When Mg2InSi (P21/m) is calculated with r2SCAN meta-GGA, the mean interband ε2 from 800 to 2500 nm is 31.
When MnGaGe (P4/nmm, no. 129) is calculated with r2SCAN meta-GGA, the mean interband ε2 from 800 to 2500 nm is 29.
When Pd8SnGe2 (Immm) is calculated with r2SCAN meta-GGA, the mean interband ε2 from 800 to 2500 nm is 40.
We ran r2SCAN meta-GGA on Sc4HfCo5 (P4/mmm, no. 123) and found that its mean interband ε2 from 800 to 2500 nm is 16.
We ran r2SCAN meta-GGA on Ti5Co4Ga (P4/mmm, no. 123) and found that its mean interband ε2 from 800 to 2500 nm is 28.
When Ca2Pt3 (Cmce, no. 64) is calculated with r2SCAN meta-GGA, the mean interband ε2 from 800 to 2500 nm is 25.
When Y2Pt2Si3 (Cmcm, no. 63) is calculated with r2SCAN meta-GGA, the mean interband ε2 from 800 to 2500 nm is 22.
When Sr3Ir2Sb3 (Cmcm, no. 63) is calculated with r²SCAN+rVV10, the mean interband ε2 from 800 to 2500 nm is 20.
When CoRh2Te6 (C2/m) is calculated with r²SCAN+rVV10, the mean interband ε2 from 800 to 2500 nm is 24.
We ran r2SCAN meta-GGA on Cr2Te3 (P-31c) and found that its mean interband ε2 from 800 to 2500 nm is 16.
When Y2Co3Ru (R-3m, no. 166) is calculated with r2SCAN meta-GGA, the mean interband ε2 from 800 to 2500 nm is 41.
When Mn3Co4Sb (I4/mmm, no. 139) is calculated with r2SCAN meta-GGA, the mean interband ε2 from 800 to 2500 nm is 22.
We ran r2SCAN meta-GGA on Zr4GaGe7 (I-4m2, no. 119) and found that its mean interband ε2 from 800 to 2500 nm is 35.
When Th2Ga2Te (R-3m, no. 166) is calculated with r²SCAN+rVV10, the mean interband ε2 from 800 to 2500 nm is 25.
When TiV6Mn2 (C2/m, no. 12) is calculated with r2SCAN meta-GGA, the mean interband ε2 from 800 to 2500 nm is 45.
When Y2Ir4ZnSi3 (P-4m2, no. 115) is calculated with r2SCAN meta-GGA, the mean interband ε2 from 800 to 2500 nm is 29.